Computed values

[MS2] Zn4RuLa in F-43m, cubic: volume = 16.3 Å^3/atom
[LDA] Ag3CuSe2 in R32: volume = 19.5 Å^3/atom
[HSE06] Ga3LiCa in I-4m2, tetragonal: volume = 19.7 Å^3/atom
[OFR2] CrRbSe2 in R-3m, rhombohedral: volume = 24.0 Å^3/atom
[r²SCAN] VIn3O7 in R3m, rhombohedral, +1% biaxial strain in the (0001) plane: volume = 15.0 Å^3/atom
[MACE-MPA-0 (machine-learned potential)] Ge2HgS2Te in P-3m1, trigonal: volume = 22.8 Å^3/atom
[PBEsol] ordered Sb2S0.5Se2.5 in C2/m, monoclinic, -1.2% biaxial strain in the (001) plane: volume = 27.0 Å^3/atom
[r²SCAN] Sn2MnMgO6 in R3, rhombohedral: volume = 11.6 Å^3/atom
[GFN1-xTB (tight binding)] HgPb3Te4 in P-1, triclinic, C2/m order: volume = 29.5 Å^3/atom
[SevenNet-l3i5 (machine-learned potential)] K2Sb2SSe3 in P1, triclinic, at 4 GPa: volume = 27.4 Å^3/atom
[PBEsol] AlGa6Zn in P4/mmm, tetragonal, at 10 GPa (remark: doubtful: it relaxed to a cell whose proportions differ from the given one's by over 8%): volume = 15.1 Å^3/atom
[r²SCAN] HfAu2SSe2 in C2/m, monoclinic: volume = 23.5 Å^3/atom
[PBEsol] Fe4CoTi in F-43m, cubic: volume = 11.5 Å^3/atom
[PBEsol] GaInCu2Pt4 in P4/mmm, tetragonal: volume = 14.5 Å^3/atom
[PBEsol] BiInRb2Br6 in Fm-3m, cubic: volume = 39.2 Å^3/atom
[PBEsol] Ni2FeCa4C5 in C2/m, monoclinic (remark: not the ground state): volume = 15.3 Å^3/atom
[r²SCAN] AlYSc2N4 in P4mm, tetragonal: volume = 11.8 Å^3/atom
[r²SCAN] C2Si3 in Imma: volume = 12.3 Å^3/atom
[PBEsol] Ca2PtAu in Amm2: volume = 23.2 Å^3/atom
[PET-OMAD-S (machine-learned potential)] Ga2Au2Sr in P4/nmm, tetragonal: volume = 20.8 Å^3/atom
[HSE06] Al2BaGeO6 in R-3, rhombohedral: volume = 13.1 Å^3/atom
[HSE06] InCoZrMg in F-43m, cubic: volume = 16.8 Å^3/atom
[r²SCAN] Zn3Sb2 in P-3m1: volume = 22.1 Å^3/atom
[HSE06+D3] TiZr2S4Se2 in P3m1, trigonal, +2% uniaxial strain along [11-20]: volume = 23.2 Å^3/atom
[PBEsol] CdTi4Sb in P-6m2, hexagonal: volume = 17.4 Å^3/atom
[r²SCAN] Al6NiCu5 in Cmmm, orthorhombic: volume = 12.6 Å^3/atom
[PBEsol] Nb2VCr2N5 in P-1, triclinic, P-1 order (remark: doubtful): volume = 9.3 Å^3/atom
[r²SCAN] Zn2Pd2Ba3 in Immm, orthorhombic: volume = 30.0 Å^3/atom
[PET-MAD-S 1.6 (machine-learned potential)] Al5SeP4 in R-3m, rhombohedral: volume = 16.8 Å^3/atom
[N12] Cu2AgSbS4 in I-42m, tetragonal: volume = 20.4 Å^3/atom
[HSE06] SrMoTeO6 in P312: volume = 14.8 Å^3/atom
[PBEsol] Nb2Mg3O8 in C2/m, monoclinic: volume = 11.8 Å^3/atom